Formula; Symmetry; Functional; Result
Bi2HfSc; No. 164; r2SCAN+rVV10; E_form -0.55 eV/atom
GaInPd10As2; No. 123; r²SCAN; magnetic moment 0.00 μB/atom